Computed values

1T-TaS2 contact to 1L-MoSe2 / r2SCAN+rVV10 with HSE06 band edges (remark: this method failed a lab check: a barrier's change between two contacts, against spectra) / electron barrier 1.23 eV / hole barrier 0.573 eV
monolayer MoSe2 on Zn(10-10) / r2SCAN+rVV10 with HSE06 band edges (remark: this method failed a lab check: a barrier's change between two contacts, against spectra) / electron barrier 0.713 eV / hole barrier 1.09 eV
MnPt(101)/AlN(11-20) interface / r2SCAN+rVV10 with HSE06 band edges (remark: this method failed a lab check: a barrier's change between two metals on one substrate) / electron barrier 2.88 eV / hole barrier 2.77 eV
PdCoO2(01-12)/CaMg2N2(0001) interface / r2SCAN+rVV10 with HSE06 band edges (remark: this method failed a lab check: a barrier's change between two metals on one substrate) / electron barrier 2.65 eV / hole barrier 0.659 eV
Cu(111)/BaZrO3(100) interface / r2SCAN+rVV10 with HSE06 band edges (remark: this method failed a lab check: a barrier's change between two metals on one substrate) / electron barrier 1.46 eV / hole barrier 3.21 eV
Ru/GaAs(110) Schottky contact / r2SCAN with HSE06 band edges (remark: this method failed a lab check: a barrier's change between two contacts on one III–V crystal; this method failed a lab check: a barrier's change between two nitrides or other such compounds on Si or Ge) / electron barrier 0.336 eV / hole barrier 0.890 eV [experiment: Ru on GaAs: Schottky barrier for electrons = 0.87 eV (300 K, n-type; average where reported values spread)]
Co2FeAl(100)/orthorhombic CaSnO3(010) interface, lattice match 2 / r2SCAN+rVV10 with HSE06 band edges (remark: this method failed a lab check: a barrier's change between two metals on one substrate) / electron barrier 1.04 eV / hole barrier 3.17 eV
TiN(001) on LiTaO3(10−10) (lithium niobate structure) / r2SCAN+rVV10 with HSE06 band edges / electron barrier 0.706 eV